DFT results

- α-cristobalite SiO2(101) slab with 4.9 single Si–OH groups per square nanometer of surface, reaction O-W(NtBu)2(NMe2)* + H2O2 → O-W(NtBu)2(OOH)* + HNMe2 (co-reactant's ligand exchange; following O-H* + W(NtBu)2(NMe2)2 → O-W(NtBu)2(NMe2)* + HNMe2; the grafted W is bonded to one O of the surface), simulation cell of area 1.63 nm²: HSE06-D3(BJ)//r2SCAN+rVV10 computed HOMO–LUMO gap of the thin slab before reaction (including surface states) 5.08 eV, vacuum-aligned highest occupied eigenvalue of the initial slab -6.15 eV, energy of the slab's lowest unoccupied state relative to the vacuum level before reaction -1.07 eV, computed E_LUMO − E_HOMO of the thin slab in the TS configuration (surface states counted) 4.71 eV, computed energy gap of the reacted thin slab including surface states once any gaseous product has left 4.98 eV, post-reaction HOMO level of the slab relative to E_vac (any gaseous by-product removed) -6.58 eV
- β-Si3N4(0001) with 6.0 F and 6.0 NH per nm², etch step (*N)2SiF2 + CHF3(g) → (*N)SiF3 + *N(CHF2) (CHF3 breaking the Si-N back bond; once the site has reacted with 1 HF; the site also has a dative bond to *NH2), 1.50 nm² cell: HSE06-D3(BJ)//r2SCAN+rVV10 (remark: one edge is a state of the slab's back) computed HOMO–LUMO gap of the thin slab before the step, including surface states 5.00 eV, pre-reaction highest occupied energy level of the slab with respect to vacuum -7.13 eV, slab LUMO energy vs. vacuum before the reaction step -2.13 eV, computed thin-slab energy gap at the reaction saddle point, taking surface states into account 2.11 eV, computed E_g of the thin slab with adsorbed products, surface states included 4.94 eV